DFT results

With PBEsol, we obtain for InPd7Sb2 (#139) an average DOS within approximately ±0.4 eV of the Fermi level of 0.327 states/eV per atom.
With HSE06, we obtain for antiperovskite SnCa3O a computed largest eigenvalue gap in the neighborhood of the Fermi level of 0.381 eV and a computed energy gap between occupied and unoccupied states of 0.381 eV.
With PBEsol, we obtain for the (11-20) surface of Cr4AuGaC2 (P-6m2) (4.3 Å film) a computed electronic band gap of 0.00 eV.
Calculations on a neutral Zr-on-Fe antisite in HfZrMnFe (F-43m) (32-atom cell) with r2SCAN yield an average DOS within approximately ±0.4 eV of the Fermi level of 0.664 states/eV per atom, a total spin magnetic moment of the cell of 0.002 Bohr magnetons and a maximum local spin moment of 0.001 Bohr magnetons.
With r2SCAN, we obtain for the (001) facet of AlTi2 (#62) (12.6 Å film) a mean NN distance of 2.736 Å, a separation of the film's two opposite outermost atomic planes of 11.20 Å and a shortest interatomic distance d_min of 2.668 Å.
Calculations on a two-dimensional structure of SnW2S4Se2 (#8) (1 layer) with r²SCAN+D3(BJ) yield a cleaving energy of 0.40 J/m^2.
With OFR2, we obtain for a neutral Ni vacancy in NiFe7 (#139) (32-atom cell) an average DOS within approximately ±0.4 eV of the Fermi level of 0.830 states/eV per atom, a degree of spin polarisation around EF of -29.52 %, a total spin magnetic moment of the cell of 74.95 Bohr magnetons and a maximum local spin moment of 2.712 Bohr magnetons.
Calculations on ZrOsAs (P31m) with LDA (remark: doubtful: the cell's symmetry or starting geometry may have kept it from a lower structure) yield an average DOS within approximately ±0.4 eV of the Fermi level of 0.495 states/eV per atom.
Calculations on a neutral W-on-vanadium antisite in WV2B6 (#191) (27-atom cell) with OFR2 yield an average DOS within approximately ±0.4 eV of the Fermi level of 0.455 states/eV per atom.
Calculations on the (101) facet of Pt2Co3Fe5 (#123) (10.8 Å film) with r2SCAN yield a work function Φ of 4.25 eV.
Calculations on a neutral Si vacancy (site 1 of 2) in SrSi2 (#166) (24-atom cell) with r2SCAN yield an average DOS within approximately ±0.4 eV of the Fermi level of 0.235 states/eV per atom.
With rev-vdW-DF2, we obtain for Ga14Se7BiTe13 (#1) (remark: doubtful) a maximum local spin moment of 0.038 Bohr magnetons.
Calculations on Bi2Al2Pt4ZrHf3 (#5) with PBEsol yield a formation enthalpy of -0.88 eV atom⁻¹.
Calculations on Mn5Co2 (C2/c) with PBEsol yield a Debye characteristic temperature from elastic data of 657.5 K.
With PBEsol, we obtain for ZnCu6Au5 (#71) a formation enthalpy of -0.07 eV atom⁻¹.
With HSE06, we obtain for a neutral Al vacancy in AlPt6Mg (#123) (32-atom cell, from the pure elements) (remark: doubtful: it includes the strain energy of another functional's geometry) an energy of formation of 4.14 eV.
Calculations on the (11-20) facet of LiNbO3-type ReLiO3 (7.6 Å film) with PET-OMat-S (machine-learned potential) yield an E_surf of 1.14 J/m^2.
With r2SCAN, we obtain for Al5NAs4 (#8) (remark: doubtful) a harmonic average of the effective mass of holes over crystal directions of 0.455 m_0.
Calculations on the (110) surface of La2AuP2O (C2/m) (11.9 Å film) with HSE06 yield a computed electronic band gap of 0.83 eV.
With r2SCAN, we obtain for the (010) facet of Sn2In3Ni5 (#63) (12.7 Å film) a mean NN distance of 2.581 Å, a separation of the film's two opposite outermost atomic planes of 11.48 Å and a shortest interatomic distance d_min of 2.509 Å.
With PBEsol, we obtain for the (10-10) facet of Ni3CoNb2 (#194) (12.3 Å film) an average DOS within approximately ±0.2 eV of the Fermi level of 1.399 states/eV per atom, a degree of spin polarisation around EF of -2.12 % and a maximum local spin moment of 0.526 Bohr magnetons.
With r2SCAN, we obtain for the (100) facet of Ni2WTiSi2 (#11) (12.1 Å film) an average DOS within approximately ±0.2 eV of the Fermi level of 0.629 states/eV per atom.
With PBEsol+DMFT, we obtain for the (10-10) facet of CrTl2NaCl6 (#164) (11.9 Å film) a largest long-lived d-shell local moment in the paramagnetic state of 3.053 Bohr magnetons and a largest instantaneous d-electron local moment of 3.212 Bohr magnetons.
Calculations on TiWGe4 (F222) with PBEsol yield a volume per atom of 15.2 A^3/atom.